formula, system, method, remark, Si 2p CLS vs. the mean BE inside defect-free 4H-SiC [eV]
SiO₂/4H-SiC(11-20) system with nitrogen incorporation, Si atom (bonded to 1 H at 1.43 Å and 3 O at 1.61 to 1.63 Å; bonded to the added H; 1.5 Å into the amorphous SiO2 from the interface) at interstitial H (charge -1; 2.4 Å into the amorphous SiO2 from the interface) in a stack, r2SCAN ΔSCF on HSE06 geometries, atoms' shifts narrowly missed their lab check; one small model of the interface; the frozen core made Si's shifts 12% too large in test molecules; includes this model's interface dipole, 1.39